Relaxed structures from a DFT study of N2H4 adsorbed on Ir(211) precovered with 1.6 hfac per nm²

They can include metastable forms and reference structures, such as a clean host or a free molecule. Learned potentials proposed many of the starting structures, and made any amorphous part.

A slab (C15F18H7Ir120N2O6), relaxed in rev-vdW-DF2 with the first 60 atoms held:
168
Lattice="13.643 0 0 -2.7286 13.3674 0 0 0 27.5" pbc="T T F"
Ir 6.822 0 6
Ir -0.273 1.337 6
Ir 6.276 2.674 6
Ir -0.819 4.01 6
Ir 5.73 5.347 6
Ir -1.364 6.684 6
Ir 5.184 8.02 6
Ir -1.91 9.357 6
Ir 4.639 10.694 6
Ir -2.456 12.031 6
Ir 2.183 0.446 6.788
Ir 8.732 1.782 6.788
Ir 1.637 3.119 6.788
Ir 8.186 4.456 6.788
Ir 1.091 5.792 6.788
Ir 7.64 7.129 6.788
Ir 0.546 8.466 6.788
Ir 7.094 9.803 6.788
Ir 0 11.139 6.788
Ir 6.549 12.476 6.788
Ir 11.187 0.891 7.575
Ir 4.093 2.228 7.575
Ir 10.642 3.565 7.575
Ir 3.547 4.901 7.575
Ir 10.096 6.238 7.575
Ir 3.002 7.575 7.575
Ir 9.55 8.912 7.575
Ir 2.456 10.248 7.575
Ir 9.004 11.585 7.575
Ir 1.91 12.922 7.575
Ir 0 0 8.363
Ir 6.549 1.337 8.363
Ir -0.546 2.674 8.363
Ir 6.003 4.01 8.363
Ir -1.091 5.347 8.363
Ir 5.457 6.684 8.363
Ir -1.637 8.02 8.363
Ir 4.912 9.357 8.363
Ir -2.183 10.694 8.363
Ir 4.366 12.031 8.363
Ir 9.004 0.446 9.151
Ir 1.91 1.782 9.151
Ir 8.459 3.119 9.151
Ir 1.364 4.456 9.151
Ir 7.913 5.792 9.151
Ir 0.819 7.129 9.151
Ir 7.367 8.466 9.151
Ir 0.273 9.803 9.151
Ir 6.822 11.139 9.151
Ir -0.273 12.476 9.151
Ir 4.366 0.891 9.938
Ir 10.914 2.228 9.938
Ir 3.82 3.565 9.938
Ir 10.369 4.901 9.938
Ir 3.274 6.238 9.938
Ir 9.823 7.575 9.938
Ir 2.729 8.912 9.938
Ir 9.277 10.248 9.938
Ir 2.183 11.585 9.938
Ir 8.732 12.922 9.938
Ir 13.343 1.328 10.718
Ir 6.251 2.666 10.718
Ir 12.802 4.003 10.713
Ir 5.704 5.345 10.713
Ir 12.245 6.679 10.708
Ir 5.151 8.019 10.722
Ir 11.705 9.355 10.718
Ir 4.614 10.688 10.714
Ir 11.157 12.023 10.722
Ir 4.059 13.363 10.72
Ir 8.706 1.774 11.449
Ir 8.166 4.452 11.444
Ir 2.151 0.441 11.457
Ir 1.621 3.111 11.452
Ir 1.06 5.784 11.456
Ir 7.601 7.129 11.48
Ir 0.511 8.456 11.46
Ir 7.072 9.791 11.485
Ir -0.028 11.138 11.457
Ir 6.521 12.47 11.451
Ir 11.194 0.888 12.3
Ir 4.103 2.226 12.302
Ir 10.649 3.566 12.262
Ir 3.554 4.908 12.269
Ir 10.117 6.237 12.311
Ir 3.01 7.579 12.333
Ir 9.546 8.918 12.283
Ir 2.454 10.252 12.269
Ir 9.007 11.595 12.338
Ir 1.904 12.933 12.327
Ir 6.56 1.351 13.143
Ir -0.53 2.677 13.123
Ir 6.017 4.028 13.114
Ir -1.083 5.355 13.112
Ir 5.459 6.681 13.098
Ir -1.621 8.014 13.114
Ir 4.919 9.369 13.122
Ir -2.173 10.694 13.134
Ir 4.353 12.035 13.125
Ir 10.913 13.362 13.134
Ir 8.949 0.424 13.76
Ir 1.866 1.761 13.765
Ir 8.41 3.124 13.753
Ir 1.326 4.452 13.759
Ir 7.947 5.779 13.776
Ir 0.821 7.116 13.788
Ir 7.348 8.454 13.832
Ir 0.231 9.794 13.763
Ir 6.765 11.174 13.766
Ir -0.309 12.473 13.778
Ir 10.842 2.226 14.547
Ir 9.787 7.554 14.548
Ir 2.657 8.907 14.545
Ir 2.102 11.566 14.536
Ir 4.303 0.878 14.553
Ir 3.759 3.555 14.558
Ir 10.292 4.865 14.562
Ir 3.186 6.209 14.581
Ir 9.205 10.252 14.606
Ir 8.649 12.929 14.561
O 6.82 8.424 15.916
C 11.334 3.116 16.392
C 4.272 4.444 16.393
O 10.961 4.418 16.408
O 3.855 5.734 16.431
O 10.035 8.089 16.459
C 9.856 9.426 16.465
O 4.076 1.097 16.607
C 10.254 2.095 16.585
C 3.234 3.378 16.611
F 6.513 5.234 16.646
N 2.675 9.594 16.596
C 8.5 10.031 16.622
N 2.023 10.918 16.594
O 8.322 13.17 16.611
F -0.064 3.857 16.69
C 7.295 9.244 16.736
F 6.199 3.077 16.847
F -1.439 9.776 16.784
H 1.03 10.781 16.827
F 13.225 1.706 16.873
H 9.311 2.569 16.892
H 2.289 3.817 16.947
H 3.657 9.742 16.866
C 10.438 0.773 17.138
C 12.683 2.926 17.088
C 5.642 4.294 17.059
C 3.481 2.063 17.166
C 10.973 10.132 17.244
H 8.495 10.941 17.231
F 10.888 11.477 17.192
H 2.236 8.971 17.29
H 2.449 11.536 17.3
F 5.51 10.525 17.647
C 6.378 9.488 17.951
F 8.383 0.204 18.166
F 5.614 8.419 18.226
C 9.696 0.452 18.444
F 12.532 3.066 18.432
F 5.506 4.439 18.408
F 2.166 0.588 18.495
C 2.932 1.703 18.556
F 10.928 9.774 18.555
F 2.189 2.693 19.085
F 7.05 9.839 19.053
F 7.472 12.733 19.054
F 9.739 1.486 19.306
F 3.959 1.445 19.404

A slab (C15F18H7Ir120N2O6), relaxed in rev-vdW-DF2 with the first 60 atoms held:
168
Lattice="13.643 0 0 -2.7286 13.3674 0 0 0 27.5" pbc="T T F"
Ir 6.822 0 6
Ir -0.273 1.337 6
Ir 6.276 2.674 6
Ir -0.819 4.01 6
Ir 5.73 5.347 6
Ir -1.364 6.684 6
Ir 5.184 8.02 6
Ir -1.91 9.357 6
Ir 4.639 10.694 6
Ir -2.456 12.031 6
Ir 2.183 0.446 6.788
Ir 8.732 1.782 6.788
Ir 1.637 3.119 6.788
Ir 8.186 4.456 6.788
Ir 1.091 5.792 6.788
Ir 7.64 7.129 6.788
Ir 0.546 8.466 6.788
Ir 7.094 9.803 6.788
Ir 0 11.139 6.788
Ir 6.549 12.476 6.788
Ir 11.187 0.891 7.575
Ir 4.093 2.228 7.575
Ir 10.642 3.565 7.575
Ir 3.547 4.901 7.575
Ir 10.096 6.238 7.575
Ir 3.002 7.575 7.575
Ir 9.55 8.912 7.575
Ir 2.456 10.248 7.575
Ir 9.004 11.585 7.575
Ir 1.91 12.922 7.575
Ir 0 0 8.363
Ir 6.549 1.337 8.363
Ir -0.546 2.674 8.363
Ir 6.003 4.01 8.363
Ir -1.091 5.347 8.363
Ir 5.457 6.684 8.363
Ir -1.637 8.02 8.363
Ir 4.912 9.357 8.363
Ir -2.183 10.694 8.363
Ir 4.366 12.031 8.363
Ir 9.004 0.446 9.151
Ir 1.91 1.782 9.151
Ir 8.459 3.119 9.151
Ir 1.364 4.456 9.151
Ir 7.913 5.792 9.151
Ir 0.819 7.129 9.151
Ir 7.367 8.466 9.151
Ir 0.273 9.803 9.151
Ir 6.822 11.139 9.151
Ir -0.273 12.476 9.151
Ir 4.366 0.891 9.938
Ir 10.914 2.228 9.938
Ir 3.82 3.565 9.938
Ir 10.369 4.901 9.938
Ir 3.274 6.238 9.938
Ir 9.823 7.575 9.938
Ir 2.729 8.912 9.938
Ir 9.277 10.248 9.938
Ir 2.183 11.585 9.938
Ir 8.732 12.922 9.938
Ir 13.343 1.331 10.716
Ir 6.25 2.667 10.719
Ir 12.794 4.003 10.716
Ir 5.696 5.34 10.724
Ir 12.251 6.677 10.715
Ir 5.159 8.01 10.72
Ir 11.709 9.349 10.713
Ir 4.612 10.689 10.714
Ir 11.152 12.025 10.711
Ir 4.06 13.365 10.72
Ir 7.074 9.796 11.445
Ir 2.149 0.432 11.461
Ir 8.711 1.784 11.459
Ir 1.608 3.116 11.46
Ir 8.155 4.45 11.459
Ir 1.063 5.789 11.456
Ir 7.616 7.118 11.453
Ir 0.529 8.458 11.451
Ir -0.032 11.13 11.456
Ir 6.517 12.471 11.463
Ir 11.191 0.909 12.289
Ir 4.093 2.23 12.271
Ir 10.639 3.572 12.334
Ir 3.552 4.908 12.335
Ir 10.103 6.237 12.302
Ir 3.011 7.571 12.306
Ir 9.555 8.914 12.264
Ir 2.464 10.255 12.27
Ir 9.02 11.585 12.318
Ir 1.92 12.923 12.329
Ir 6.569 1.339 13.146
Ir -0.541 2.679 13.112
Ir 6.001 4.002 13.132
Ir -1.09 5.347 13.122
Ir 5.474 6.691 13.146
Ir -1.622 8.024 13.124
Ir 4.924 9.371 13.111
Ir -2.177 10.699 13.114
Ir 4.378 12.03 13.112
Ir -2.726 13.36 13.12
Ir 8.972 0.443 13.765
Ir 1.859 1.768 13.761
Ir 8.427 3.116 13.784
Ir 1.333 4.454 13.772
Ir 7.869 5.764 13.766
Ir 0.773 7.109 13.765
Ir 7.319 8.468 13.753
Ir 0.235 9.797 13.76
Ir 6.842 11.139 13.774
Ir -0.275 12.46 13.784
Ir 4.288 0.88 14.535
Ir 3.722 3.531 14.547
Ir 10.876 2.223 14.628
Ir 10.3 4.9 14.553
Ir 3.204 6.222 14.559
Ir 9.745 7.574 14.555
Ir 2.673 8.9 14.565
Ir 9.188 10.213 14.563
Ir 2.091 11.553 14.577
Ir 8.674 12.906 14.553
C 10.194 8.487 16.407
C 3.19 9.817 16.399
O 9.774 9.772 16.433
O 2.748 11.099 16.433
F 5.436 10.624 16.543
O 8.694 13.347 16.5
C 10.864 1.21 16.563
N 4.201 1.516 16.596
O 0.331 1.685 16.602
C 11.647 2.435 16.644
N 3.502 2.811 16.572
O 10.042 5.156 16.602
O 3.028 6.444 16.622
C 9.162 7.415 16.591
C 2.192 8.724 16.618
H 2.496 2.61 16.715
F -0.17 4.864 16.694
F -1.225 9.305 16.689
F 8.694 0.239 16.886
H 5.164 1.681 16.915
C 13.097 2.499 16.864
F 12.127 7.145 16.864
H 8.199 7.845 16.901
F 5.134 8.476 16.851
H 1.229 9.125 16.964
C 4.582 9.705 17.027
H 11.111 3.264 17.114
C 11.554 8.346 17.09
H 3.739 0.866 17.248
C 9.417 6.106 17.153
C 2.509 7.429 17.208
C 9.546 1.183 17.349
F 8.889 2.37 17.329
H 3.824 3.42 17.338
C -0.113 3.832 17.562
F 1.17 3.748 18.01
F 7.54 5.185 18.264
F 11.41 8.477 18.437
F 4.495 9.91 18.369
C 8.764 5.743 18.495
F 12.755 4.129 18.626
F 9.799 0.889 18.65
F 0.765 6.867 18.714
C 2.085 7.177 18.666
F 9.501 4.853 19.18
F 2.774 6.157 19.213
F 8.575 6.831 19.267
F 2.273 8.275 19.425

A slab (C15F18H7Ir120N2O6), relaxed in rev-vdW-DF2 with the first 60 atoms held:
168
Lattice="13.643 0 0 -2.7286 13.3674 0 0 0 27.5" pbc="T T F"
Ir 6.822 0 6
Ir -0.273 1.337 6
Ir 6.276 2.674 6
Ir -0.819 4.01 6
Ir 5.73 5.347 6
Ir -1.364 6.684 6
Ir 5.184 8.02 6
Ir -1.91 9.357 6
Ir 4.639 10.694 6
Ir -2.456 12.031 6
Ir 2.183 0.446 6.788
Ir 8.732 1.782 6.788
Ir 1.637 3.119 6.788
Ir 8.186 4.456 6.788
Ir 1.091 5.792 6.788
Ir 7.64 7.129 6.788
Ir 0.546 8.466 6.788
Ir 7.094 9.803 6.788
Ir 0 11.139 6.788
Ir 6.549 12.476 6.788
Ir 11.187 0.891 7.575
Ir 4.093 2.228 7.575
Ir 10.642 3.565 7.575
Ir 3.547 4.901 7.575
Ir 10.096 6.238 7.575
Ir 3.002 7.575 7.575
Ir 9.55 8.912 7.575
Ir 2.456 10.248 7.575
Ir 9.004 11.585 7.575
Ir 1.91 12.922 7.575
Ir 0 0 8.363
Ir 6.549 1.337 8.363
Ir -0.546 2.674 8.363
Ir 6.003 4.01 8.363
Ir -1.091 5.347 8.363
Ir 5.457 6.684 8.363
Ir -1.637 8.02 8.363
Ir 4.912 9.357 8.363
Ir -2.183 10.694 8.363
Ir 4.366 12.031 8.363
Ir 9.004 0.446 9.151
Ir 1.91 1.782 9.151
Ir 8.459 3.119 9.151
Ir 1.364 4.456 9.151
Ir 7.913 5.792 9.151
Ir 0.819 7.129 9.151
Ir 7.367 8.466 9.151
Ir 0.273 9.803 9.151
Ir 6.822 11.139 9.151
Ir -0.273 12.476 9.151
Ir 4.366 0.891 9.938
Ir 10.914 2.228 9.938
Ir 3.82 3.565 9.938
Ir 10.369 4.901 9.938
Ir 3.274 6.238 9.938
Ir 9.823 7.575 9.938
Ir 2.729 8.912 9.938
Ir 9.277 10.248 9.938
Ir 2.183 11.585 9.938
Ir 8.732 12.922 9.938
Ir 13.345 1.335 10.718
Ir 6.249 2.669 10.713
Ir 12.79 4.004 10.721
Ir 5.695 5.342 10.72
Ir 12.251 6.675 10.719
Ir 5.159 8.011 10.717
Ir 11.708 9.348 10.712
Ir 4.612 10.687 10.713
Ir 11.15 12.025 10.712
Ir 4.061 13.363 10.716
Ir 7.077 9.799 11.445
Ir 2.153 0.435 11.46
Ir 8.711 1.784 11.456
Ir 1.607 3.117 11.459
Ir 8.155 4.452 11.454
Ir 1.061 5.787 11.46
Ir 7.616 7.121 11.455
Ir 0.529 8.457 11.453
Ir -0.036 11.13 11.455
Ir 6.52 12.468 11.458
Ir 11.197 0.903 12.282
Ir 4.091 2.233 12.263
Ir 10.635 3.57 12.342
Ir 3.542 4.91 12.329
Ir 10.103 6.235 12.305
Ir 3.012 7.57 12.301
Ir 9.556 8.912 12.265
Ir 2.461 10.25 12.265
Ir 9.02 11.594 12.334
Ir 1.922 12.92 12.322
Ir 6.562 1.338 13.128
Ir 13.095 2.671 13.131
Ir 5.996 4.008 13.125
Ir -1.089 5.342 13.134
Ir 5.476 6.696 13.146
Ir -1.62 8.026 13.12
Ir 4.92 9.365 13.106
Ir -2.176 10.702 13.116
Ir 4.38 12.027 13.114
Ir -2.724 13.363 13.098
Ir 8.965 0.431 13.737
Ir 1.869 1.774 13.767
Ir 8.402 3.134 13.774
Ir 1.332 4.447 13.782
Ir 7.867 5.765 13.769
Ir 0.775 7.105 13.764
Ir 7.321 8.471 13.758
Ir 0.235 9.801 13.759
Ir 6.846 11.133 13.77
Ir -0.266 12.467 13.784
Ir 4.301 0.881 14.533
Ir 3.752 3.546 14.534
Ir 10.788 2.216 14.618
Ir 10.302 4.895 14.561
Ir 3.211 6.222 14.552
Ir 9.759 7.569 14.556
Ir 2.667 8.901 14.556
Ir 9.195 10.206 14.567
Ir 2.099 11.556 14.575
Ir 8.675 12.898 14.622
O 13.033 0.247 16.087
C 10.27 8.49 16.388
C 3.188 9.795 16.387
O 9.844 9.775 16.418
O 2.769 11.085 16.425
O 7.679 13.242 16.369
C 10.31 1.217 16.477
N 4.661 1.63 16.527
H 5.68 1.777 16.588
C 11.523 2.042 16.634
N 4.007 2.95 16.593
O 10.159 5.173 16.622
O 2.998 6.447 16.608
C 9.248 7.416 16.605
C 2.155 8.726 16.609
F -1.157 9.341 16.633
F 5.427 10.592 16.635
C 12.778 1.332 16.653
F 7.959 0.941 16.83
F -1.396 7.171 16.795
F 5.123 8.432 16.82
H 8.293 7.838 16.949
H 3.073 2.806 16.999
C 11.649 8.361 17.04
H 1.21 9.162 16.951
C 4.564 9.647 17.045
H 11.459 2.979 17.195
H 4.539 3.594 17.196
C 9.562 6.126 17.189
C 2.418 7.417 17.173
H 4.369 1.033 17.314
F 1.458 1.354 17.299
C 9.071 1.577 17.3
F 8.791 2.897 17.317
F 0.385 3.256 17.352
C 0.247 1.925 17.544
F 11.533 8.476 18.391
F 4.432 9.777 18.396
F 7.755 5.353 18.512
F 0.999 6.058 18.515
F 9.232 1.182 18.587
C 9.033 5.828 18.601
C 1.895 7.072 18.577
F -0.04 1.72 18.847
F 9.777 4.906 19.232
F 1.298 8.123 19.17
F 2.918 6.664 19.367
F 8.995 6.941 19.359

A slab (C15F18H7Ir120N2O6), relaxed in rev-vdW-DF2 with the first 60 atoms held:
168
Lattice="13.643 0 0 -2.7286 13.3674 0 0 0 27.5" pbc="T T F"
Ir 6.822 0 6
Ir -0.273 1.337 6
Ir 6.276 2.674 6
Ir -0.819 4.01 6
Ir 5.73 5.347 6
Ir -1.364 6.684 6
Ir 5.184 8.02 6
Ir -1.91 9.357 6
Ir 4.639 10.694 6
Ir -2.456 12.031 6
Ir 2.183 0.446 6.788
Ir 8.732 1.782 6.788
Ir 1.637 3.119 6.788
Ir 8.186 4.456 6.788
Ir 1.091 5.792 6.788
Ir 7.64 7.129 6.788
Ir 0.546 8.466 6.788
Ir 7.094 9.803 6.788
Ir 0 11.139 6.788
Ir 6.549 12.476 6.788
Ir 11.187 0.891 7.575
Ir 4.093 2.228 7.575
Ir 10.642 3.565 7.575
Ir 3.547 4.901 7.575
Ir 10.096 6.238 7.575
Ir 3.002 7.575 7.575
Ir 9.55 8.912 7.575
Ir 2.456 10.248 7.575
Ir 9.004 11.585 7.575
Ir 1.91 12.922 7.575
Ir 0 0 8.363
Ir 6.549 1.337 8.363
Ir -0.546 2.674 8.363
Ir 6.003 4.01 8.363
Ir -1.091 5.347 8.363
Ir 5.457 6.684 8.363
Ir -1.637 8.02 8.363
Ir 4.912 9.357 8.363
Ir -2.183 10.694 8.363
Ir 4.366 12.031 8.363
Ir 9.004 0.446 9.151
Ir 1.91 1.782 9.151
Ir 8.459 3.119 9.151
Ir 1.364 4.456 9.151
Ir 7.913 5.792 9.151
Ir 0.819 7.129 9.151
Ir 7.367 8.466 9.151
Ir 0.273 9.803 9.151
Ir 6.822 11.139 9.151
Ir -0.273 12.476 9.151
Ir 4.366 0.891 9.938
Ir 10.914 2.228 9.938
Ir 3.82 3.565 9.938
Ir 10.369 4.901 9.938
Ir 3.274 6.238 9.938
Ir 9.823 7.575 9.938
Ir 2.729 8.912 9.938
Ir 9.277 10.248 9.938
Ir 2.183 11.585 9.938
Ir 8.732 12.922 9.938
Ir 13.337 1.333 10.723
Ir 6.252 2.668 10.715
Ir 12.797 4 10.717
Ir 5.698 5.34 10.718
Ir 12.245 6.679 10.717
Ir 5.159 8.011 10.72
Ir 11.709 9.349 10.718
Ir 4.614 10.682 10.713
Ir 11.159 12.026 10.716
Ir 4.058 13.364 10.715
Ir 8.158 4.453 11.45
Ir 7.076 9.794 11.449
Ir 2.148 0.435 11.461
Ir 8.713 1.77 11.456
Ir 1.613 3.115 11.459
Ir 1.054 5.784 11.463
Ir 7.613 7.124 11.456
Ir 0.523 8.457 11.455
Ir -0.025 11.134 11.45
Ir 6.514 12.469 11.454
Ir 11.196 0.898 12.342
Ir 4.095 2.231 12.265
Ir 10.646 3.567 12.282
Ir 3.547 4.912 12.332
Ir 10.102 6.255 12.323
Ir 3.009 7.568 12.3
Ir 9.56 8.916 12.299
Ir 2.459 10.251 12.267
Ir 9.009 11.594 12.27
Ir 1.923 12.919 12.32
Ir 0.012 0.005 13.123
Ir 6.572 1.335 13.121
Ir -0.537 2.676 13.138
Ir 6.014 4.012 13.129
Ir 12.548 5.343 13.116
Ir 5.467 6.677 13.132
Ir -1.619 8.031 13.144
Ir 4.924 9.355 13.125
Ir -2.174 10.708 13.114
Ir 4.361 12.027 13.111
Ir 8.989 0.406 13.778
Ir 1.876 1.778 13.777
Ir 8.413 3.126 13.75
Ir 1.343 4.446 13.781
Ir 7.905 5.786 13.775
Ir 0.777 7.101 13.765
Ir 7.319 8.444 13.759
Ir 0.226 9.807 13.758
Ir 6.775 11.13 13.756
Ir -0.262 12.472 13.782
Ir 4.312 0.885 14.54
Ir 3.772 3.542 14.543
Ir 9.756 7.574 14.549
Ir 10.805 2.218 14.614
Ir 10.294 4.881 14.552
Ir 3.211 6.22 14.558
Ir 2.65 8.9 14.555
Ir 9.208 10.235 14.56
Ir 2.094 11.555 14.576
Ir 8.641 12.868 14.566
C 3.102 9.781 16.414
O 2.685 11.073 16.449
C 9.675 11.132 16.415
O 9.234 12.414 16.445
N 4.845 1.612 16.484
C 11.122 3.218 16.532
O 10.735 4.517 16.468
H 5.886 1.656 16.554
N 4.311 2.988 16.568
O 2.921 6.441 16.61
O 9.519 7.773 16.594
C 2.063 8.716 16.592
C 8.665 10.044 16.6
O 7.871 1.442 16.706
C 10.153 2.143 16.669
F -0.239 3.917 16.699
F 5.331 10.584 16.68
F -1.737 11.954 16.659
C 8.705 2.316 16.932
F 7.949 4.656 16.942
F 5.033 8.425 16.889
H 1.099 9.148 16.896
F 11.62 9.795 16.869
H 7.698 10.453 16.918
H 5.008 3.598 17.019
H 10.519 1.185 17.063
F 12.977 1.813 17.123
C 2.29 7.393 17.144
C 4.462 9.634 17.096
C 11.048 11.004 17.079
H 3.465 2.975 17.152
C 12.485 3.069 17.21
C 8.945 8.735 17.168
H 4.505 1.05 17.275
C 8.185 3.582 17.715
F 0.244 6.903 18.218
F 6.98 3.263 18.292
F 4.324 9.785 18.441
F 10.914 11.152 18.427
F 12.365 3.363 18.534
C 1.571 7.049 18.459
F 7.587 7.352 18.55
C 8.446 8.397 18.586
F 9.024 3.92 18.703
F 2.03 5.904 18.996
F 7.807 9.443 19.15
F 1.719 8.036 19.369
F 9.485 8.058 19.377
